First-principles data

interstitial Mg atom in organosilicate glass (SiCOH) with a single methyl group per Si, averaged over the lowest-energy site in each cell
functional: DD-PBE0 on r²SCAN geometries
remark: not checked against measurements; the glass is a bond-switching model
charge-state transition level (2+/0) referenced to the VBM: 5.36 eV

stacking fault on (0 0 1) with displacement vector 1/4[1 1 0] in C54 TiSi2, axes labelled so that a < b < c
functional: r²SCAN + Landauer transport
remark: this method missed its lab check on pure metals' clean boundaries
area-normalized resistance: 0.929 fΩ m²
average probability of electron reflection: 33.2 %
Landauer G/A: 0.3579 ×10¹⁵ S/m²

Me2O adsorbed on hydroxylated α-Al2O3(0001), with 15.3 bridging OH per nm², molecular adsorption, coverage 0.73 nm⁻²
functional: HSE06-D3//r²SCAN+rVV10
remark: not checked against measurements
E_ads (negative for stable adsorption): -0.53 eV

PdBi (P6₃/mmc, no. 194)
functional: DFT (PBEsol)
remark: not checked against measurements
(ħω_p,a)²: 52.6 eV²
c-axis Drude plasma energy squared: 42.6 eV²

bare Al(111) surface, C atom (bonded to 2 C and O) of intact adsorbed acetylacetone (enol), surface coverage 0.91 nm⁻²
functional: r²SCAN+rVV10
shortest C–C bond length: 1.35 Å
C-C bond length (max): 1.49 Å
interatomic distance between bonded C and O atoms: 1.36 Å
height relative to the topmost heavy atom of the surface before adsorption: 2.9 Å

otherwise H-covered 4H-SiC(0001) with bilayer steps, reaction C3H8(g) → CH(CH3)2* + H* (dissociative adsorption; CH(CH3)2 goes to the Si atom and H to the C atom) at an atom of a step's edge and a top atom bonded to it (bare C and bare Si), 2.62 nm² cell
functional: HSE06-D3(BJ)//r²SCAN+rVV10
remark: r2SCAN+rVV10 missed its lab check on barriers
activation barrier from the adsorbed state: 1.14 eV
ΔE‡ measured from the infinitely separated reactants: 0.66 eV
backward reaction barrier: 3.49 eV
ΔE‡_overall, largest rise from any state to a subsequent one: 1.14 eV

fluorite-type NiSi₂, Mn atom occupying a Ni lattice site (Mn_Ni)
functional: DFT (PBEsol)
remark: not checked against measurements
relaxation volume: -4.8 Å³
dE_f/dε for biaxial strain in the (001) plane, tension positive: 27 meV/%
strain coefficient of the formation energy for uniaxial stress along [100], tension positive: 8 meV/%

reaction GeF₂(OH)₂(g) → GeF₂(OH)(g) + OH(g)
functional: B2GP-PLYP-D3(BJ)//ωB97X-D3(BJ)
remark: not checked against measurements
BDE(0 K): 4.45 eV

amorphous mixed oxide of indium, gallium and zinc in the atomic proportions 1:2:1, O atom (bonded to 1 In and 2 Ga; 2.53 Å from the defect) at interstitial H (charge -1; as H on metal; nearest metals Ga at 1.5 Å, Ga at 2.7 Å, In at 2.8 Å, Ga at 3.0 Å and Ga at 3.0 Å)
functional: DFT (r2SCAN)
remark: not checked against measurements; a learned potential made the glass; usually not the lowest form at this charge; includes a lasting rearrangement of the glass; without the cell's charged background, about 0.2 eV higher per unit of positive charge; with the core hole its sign may differ
O 1s binding energy shift in the initial-state approximation, relative to the O mean in the pristine film: 0.32 eV
initial-state O 1s core-level binding energy shift relative to the same atom in the defect-free structure: 0.08 eV

amorphous InGaZnO4 of low density (5.24 g/cm³), O atom (bonded to 2 In and 1 Ga; 3.93 Å from the defect) at interstitial H (charge +1; as a hydroxyl; nearest metals In at 2.6 Å, In at 2.7 Å, In at 2.7 Å, Zn at 2.7 Å and Zn at 3.6 Å)
functional: HSE06 on r²SCAN geometries
remark: such values missed their lab check; a learned potential made the glass
¹⁷O quadrupolar coupling constant C_Q: 4.59 MHz

gas-phase electron-impact dissociative ionization e + MoH(CO)₂ → Mo(CO)₂⁺ + H + 2e
functional: ωB97M-V//ωB97X-D3(BJ)
remark: not checked against measurements
0 K thermochemical threshold energy: 9.47 eV

loss of a C atom from CCHC(C)CHCCHC* to the Ru(101̄1) surface, leaving CHCCHC(C)CHC* + C*
functional: rev-vdW-DF2
length of the breaking C-C bond at the TS: 1.91 Å
magnitude of the TS imaginary frequency with the slab atoms held fixed: 274 1/cm
transition-state net Bader charge of the adsorbate: -2.12 e
ΔZPE‡ (forward): -0.05 eV

quartz (SiO₂) (P3₂21, no. 154), Li-C pair (Liᵢ–C_Si), defect charge of -1
functional: DFT (r2SCAN)
remark: such values missed their lab check
initial-state ΔBE(O 1s) vs. defect-free crystal (single atom at r = 3.9 Å from defect center): -0.29 eV
initial-state ΔBE(O 1s) vs. defect-free crystal (single atom at r = 4.0 Å from defect center): -0.38 eV
initial-state ΔBE(O 1s) vs. defect-free crystal (single atom at r = 4.2 Å from defect center): -1.20 eV
initial-state ΔBE(Si 2p) vs. defect-free crystal (single atom at r = 4.2 Å from defect center): -0.52 eV
initial-state ΔBE(O 1s) vs. defect-free crystal (single atom at r = 4.4 Å from defect center): -0.66 eV
initial-state ΔBE(O 1s) vs. defect-free crystal (single atom at r = 4.6 Å from defect center): -1.24 eV

reactant complex of the gas-phase reaction Hf(CH3O)3Cp + cyclo[OSiH2OSiH2OSiH2] → Hf(OSiH2OSiH2OSiH2(cyclo[CHCHCHCHCH]))(CH3O)3, singlet; second reactant: a molecular model of a siloxane ring of three Si; surface modeled: silica
functional: ωB97X-D3(BJ)
r_Si–C (bond formed during the reaction): 3.85 Å
Si-C Mayer bond order (bond formed by the reaction): 0.00

free pair of neutral cobalt and platinum atoms, lowest state found, head-on (180° c.m. scattering), c.m. energies
functional: scalar-relativistic Hartree-Fock
remark: not checked against measurements; lacks spin-orbit coupling, which matters here
closest-approach distance at 3 eV: 1.868 Å
closest-approach distance at 10 eV: 1.626 Å
closest-approach distance at 30 eV: 1.373 Å
closest-approach distance at 100 eV: 1.091 Å

single Mo adatom on Mo(110) with 25% of the surface-layer atoms replaced by Au
functional: r²SCAN+rVV10
remark: this method missed its lab check on metal adatoms; the adatom is metastable, as it's lower once it enters or rearranges the surface; the added element's arrangement is assumed
adsorption energy relative to the free atom (negative = bound): -4.840 eV